First-principles data

| crystal | case | functional | remark | result |
|---|---|---|---|---|
| hydroxylated alpha-Al<sub>2</sub>O<sub>3</sub> (0001) surface with 15.3 bridging OH groups per square nanometre | reaction O-H* + O-Si(OEt)3* → (O)2Si(OEt)2* + EtOH (later ligand exchange; following O-H* + Si(OEt)4 → O-Si(OEt)3* + EtOH; the grafted Si is bonded to one O of the surface), 1.37 nm² cell | HSE06-D3(BJ)//r2SCAN+rVV10 | not checked against measurements | reaction energy (to the separated products) 1.00 eV; reaction energy (to the separated products, at the best site found) 0.93 eV; reaction energy (to the adsorbed products, before desorption) 0.29 eV; desorption energy of the gaseous product 0.71 eV |
| amorphous TiO<sub>2</sub> surface bearing 4.1 OH groups per nm² | reaction HfCl4 → HfCl3* + Cl*, 1.46 nm² cell | ωB97M-V//r2SCAN+rVV10 | not checked against measurements; one patch of a glass that a learned potential made; other bonds change too | reaction energy (from the separated reactants to the adsorbed products) -1.75 eV |
| hydrogen-passivated Si<sub>0.5</sub>Ge<sub>0.5</sub>(100)-(2×1) surface with a single H on every dimer atom | reaction PCl3 → PCl2* + Cl* (opening one of the surface's Si-Ge bonds), 1.22 nm² cell | HSE06-D3(BJ)//r2SCAN+rVV10 | not checked against measurements; one random arrangement of the alloy | reaction energy (from the separated reactants to the adsorbed products, with the surface annealed) -1.14 eV |
| surface reaction between AlH<sub>3</sub>F* and RuOF<sub>3</sub>* giving RuHOF<sub>3</sub>* and AlH<sub>2</sub>F* on ruthenium (0001) | - | r2SCAN+rVV10//rev-vdW-DF2 | this method puts whole depositions too far uphill | reaction energy (each species adsorbed separately) 0.58 eV |
| breakdown of Ir(CH<sub>2</sub>CHCH<sub>2</sub>)<sub>3</sub> already adsorbed on iridium (211) into Ir(CH<sub>2</sub>CHCH<sub>2</sub>)<sub>2</sub>* and CH<sub>2</sub>CHCH<sub>2</sub>* | - | optB88-vdW//rev-vdW-DF2 | this method puts whole depositions too far uphill | reaction energy (each species adsorbed separately) -1.48 eV |
| non-crystalline Si<sub>3</sub>N<sub>4</sub> with 4.3 surface NH<sub>2</sub> and 4.3 surface NH per square nanometer | reaction [C2F3O2]* + HfCp(NMe2)3 → NMe2* + [C2F3O2]Hf(C5H5)(NMe2)2 (HfCp(NMe2)3 = (cyclopentadienyl)tris(dimethylamido)hafnium) at a full inhibitor layer of CF3COOH (bound by CF3COOH + NH2* → C2O2F3* + NH3; 3.4 per nm²), less one molecule per cell,, 1.16 nm² cell | ωB97M-V//r2SCAN+rVV10 | not checked against measurements; its edge-sharing tetrahedra may be unusually reactive; one patch of a glass that a learned potential made; the slab has a lower form | reaction energy (from the separated reactants to the adsorbed products) -1.57 eV; reaction energy (from the separated reactants to the separated products) -0.69 eV |
| amorphous Si<sub>40</sub>C<sub>44</sub>H<sub>60</sub> (SiC:H, [H] = 42 at.%) | reaction Si-H + H2O → Si-OH + H2 of one molecule with one Si-H bond, at one 1.49 Å bond picked for a low transition state, with the attacked Si bonded to H at 1.49, C at 1.85, C at 1.93 and C at 1.97 Å, and the leaving H to 1 Si | r2SCAN+rVV10 | this method missed its lab check on reaction energies; the glass is a bond-switching model | reaction energy (from the free gas and the empty glass, with the by-product removed to the gas, negative if favourable) -1.00 eV |
| step in which adsorbed TaBr<sub>5</sub> and adsorbed SiH<sub>3</sub> react to give adsorbed TaBr<sub>4</sub> and adsorbed SiH<sub>3</sub>Br on Si-terminated TaSi<sub>2</sub>(10-12) | - | RPBE//rev-vdW-DF2 | this method puts whole depositions too far uphill | reaction energy (each species adsorbed separately) 0.02 eV |
| the reaction BH2OC(CH3)(CHC(CH3)(O))* → BHOC(CH3)(CHC(CH3)(O))* + H* on Rh(211) | - | optB88-vdW//rev-vdW-DF2 | not checked against measurements; a bond is so stretched that an adsorbate may be little more than its pieces | reaction energy (each species adsorbed separately) -0.18 eV |
| decomposition of adsorbed Al(CH<sub>3</sub>CH(CH<sub>2</sub>)CH<sub>3</sub>)2(Me-amd) to adsorbed Al(CH<sub>3</sub>CH(CH<sub>2</sub>)CH<sub>3</sub>)2 and adsorbed Me-amd on the Al/Ni-terminated (110) surface of NiAl | Me-amd: N,N'-dimethylacetamidinate | rev-vdW-DF2 | this method puts whole depositions too far uphill | reaction energy (each species adsorbed separately) -0.05 eV |
| SiCl<sub>2</sub>F_ad → SiClF_ad + Cl_ad on PtSi (011) (Si-terminated, axes b < a < c) | - | optB88-vdW//rev-vdW-DF2 | not checked against measurements | reaction energy (each species adsorbed separately) -0.29 eV |
| Al(CH<sub>3</sub>)F* → AlF* + CH<sub>3</sub>* on Al/Ir-terminated IrAl(110) | - | optB88-vdW//rev-vdW-DF2 | this method puts whole depositions too far uphill | reaction energy (each species adsorbed separately) 0.15 eV |
| the reaction CH2OH* → CH2* + OH* on Si-terminated IrSi(011) (axes b < a < c) | - | optB88-vdW//rev-vdW-DF2 | not checked against measurements | reaction energy (each species adsorbed separately) -1.32 eV |
| amorphous SiO2 with 4.1 OH per nm² | reaction [CH3O3S]* + Ru(tmm)(CO)3 → [CH3O3S]Ru(tmm)(CO)2* + CO (Ru(tmm)(CO)3 = tricarbonyl(trimethylenemethane)ruthenium) at a full inhibitor layer of methanesulfonic acid (bound by MeSO3H + OH* → CH3SO3* + H2O; 3.4 per nm²), less one molecule per cell,, 1.45 nm² cell | ωB97M-V//r2SCAN+rVV10 | not checked against measurements; one patch of a glass that a learned potential made; the slab has a lower form | reaction energy (from the separated reactants to the adsorbed products) 0.57 eV; reaction energy (from the separated reactants to the separated products) 0.87 eV |
| bond-breaking step BH<sub>3</sub>* → BH<sub>2</sub>* + H* on chlorine-precovered molybdenum (110), 8.9 Cl nm⁻² | 1.12 nm² cell | r2SCAN+rVV10//rev-vdW-DF2 | not checked against measurements; the layer rearranges into a higher form than its reference, and a lower one may exist | reaction energy (each species adsorbed separately) -0.30 eV |
| cyclo[C(O)CH<sub>2</sub>CHCHCHCH<sub>2</sub>CH<sub>2</sub>CH]* → cyclo[C(O)CH<sub>2</sub>CHCHCHCHCH<sub>2</sub>CH]* + H* on Cu(111) | - | rev-vdW-DF2 | not checked against measurements | reaction energy (each species adsorbed separately) 0.25 eV |
| bare C54-TiSi2(001) | reaction MoO2Cl2 → MoO2Cl* + Cl* at a full inhibitor layer of acetylacetone (enol) (bound by Hacac → C5H7O2* + H*; 2.6 per nm²), 1.57 nm² cell | optB88-vdW//r2SCAN+rVV10 | not checked against measurements; other bonds change too; the inhibitors move aside, over an unknown barrier; the slab has a lower form | reaction energy (from the separated reactants to the adsorbed products) -1.64 eV |
| the reaction MoF6* → MoF5* + F* on Mo/N-terminated β-Mo2N(001) | - | rev-vdW-DF2 | this method puts whole depositions too far uphill | reaction energy (each species adsorbed separately) -2.26 eV |
| hydroxylated monoclinic HfO<sub>2</sub>(-111) with 2.3 terminal and 2.3 bridging OH/nm² | reaction O-H* + O-Hf(MeCp)2(OMe)* → (O)2Hf(MeCp)2* + MeOH (later ligand exchange; following O-H* + Hf(MeCp)2Me(OMe) → O-Hf(MeCp)2(OMe)* + CH4; the grafted Hf is bonded to one O of the surface), 1.31 nm² cell | r2SCAN+rVV10 | not checked against measurements; other bonds change too | reaction energy (to the separated products) 1.99 eV; reaction energy (to the adsorbed products, before desorption) 1.36 eV; desorption energy of the gaseous product 0.63 eV |
| AlHBr* → AlH* + Br* on W(110) | - | r2SCAN+rVV10//rev-vdW-DF2 | this method puts whole depositions too far uphill | reaction energy (each species adsorbed separately) -0.18 eV |
| amorphous MoO3 with 4.1 OH per nm² (a model of molybdenum's native oxide) | reaction O-H* + Hf(OtBu)4 → O-Hf(OtBu)3* + tBuOH (Hf(OtBu)4 = tetrakis(tert-butoxo)hafnium), 1.46 nm² cell | HSE06-D3(BJ)//r2SCAN+rVV10 | not checked against measurements; one patch of a glass that a learned potential made | reaction energy (from the separated reactants to the adsorbed products) -1.89 eV |
| AlHF_ads → AlF_ads + H_ads on aluminum-terminated Al<sub>3</sub>Ti(110) | - | r2SCAN+rVV10//rev-vdW-DF2 | this method puts whole depositions too far uphill | reaction energy (each species adsorbed separately) 0.15 eV |
| surface reaction Ni(CH<sub>3</sub>N(CH<sub>3</sub>)CHCH(CH<sub>3</sub>)O)(ads) → Ni(ads) + CH<sub>3</sub>N(CH<sub>3</sub>)CHCH(CH<sub>3</sub>)O(ads) on NiSi<sub>2</sub>(111) (Si termination) | - | RPBE//rev-vdW-DF2 | this method puts whole depositions too far uphill | reaction energy (each species adsorbed separately) 0.14 eV |
| AlN(0001) surface terminated by NH<sub>2</sub> on three quarters of the top Al and by NH<sub>3</sub> on the remaining quarter | reaction Ru(PhEt)(Et-chd) → Ru(PhEt)* + Et-chd (Ru(PhEt)(Et-chd) = (1-ethyl-1,4-cyclohexadiene)(ethylbenzene)ruthenium), 1.00 nm² cell | optB88-vdW//r2SCAN+rVV10 | not checked against measurements; the polar slab has an unscreened field; the product isn't quite the equation's | reaction energy (from the separated reactants to the separated products) 1.52 eV |
| the reaction SiCl3OH* → SiCl2OH* + Cl* on Si-terminated hexagonal MoSi2(10-11) | - | r2SCAN+rVV10//rev-vdW-DF2 | not checked against measurements | reaction energy (each species adsorbed separately) -1.24 eV |
| the reaction CH3CH2CH2CH* → CH3CH2CH2C* + H* on Al-terminated γ-TiAl(110) | - | RPBE//rev-vdW-DF2 | not checked against measurements | reaction energy (each species adsorbed separately) -0.30 eV |
| O-terminated TiN(111) with 1 ML O on the sites of the next N layer and H on 1/3 of the O atoms | reaction O-H* + Zr(NMe2)4 → O-Zr(NMe2)3* + HNMe2 (Zr(NMe2)4 = tetrakis(dimethylamido)zirconium), 0.93 nm² cell | r2SCAN+rVV10 | not checked against measurements | reaction energy (from the separated reactants to the separated products) -1.92 eV |
| CHCHCCHCHC* → CCHCHCCHC* + H* on Ni(111) | - | RPBE//rev-vdW-DF2 | not checked against measurements | reaction energy (each species adsorbed separately) -0.08 eV |
| decomposition of adsorbed Si<sub>2</sub>Cl<sub>6</sub> to adsorbed SiCl<sub>2</sub>SiCl<sub>3</sub> and adsorbed Cl on silicon-terminated TiSi(210) (indexed with b < c < a) | - | r2SCAN+rVV10//rev-vdW-DF2 | not checked against measurements | reaction energy (each species adsorbed separately) -1.70 eV |
| clean Si(001)-(2×1) terraces separated by rebonded SB steps | reaction GeH4(g) → GeH3* + H* (dissociative adsorption) at two neighbouring rebonded atoms at a step's foot (bare Si and bare Si), 4.73 nm² cell | rev-vdW-DF2//r2SCAN+rVV10 | not checked against measurements; a structure isn't fully relaxed; its electronic state is in doubt; the steps were kept buckled, though a level form with spins is lower in some methods | reaction energy (from the separated reactants to the product) -2.28 eV |
| the reaction COOH* → CO* + OH* on Ni-terminated δ-Ni2Si(100) (axes b < a < c) | - | optB88-vdW//rev-vdW-DF2 | not checked against measurements | reaction energy (each species adsorbed separately) -1.02 eV |
| reaction Hf(CH3)2(Cp)* → Hf(CH3)(Cp)* + CH3* on Si-terminated HfSi(210) (axes b < c < a) | - | RPBE//rev-vdW-DF2 | this method puts whole depositions too far uphill | reaction energy (each species adsorbed separately) 0.38 eV |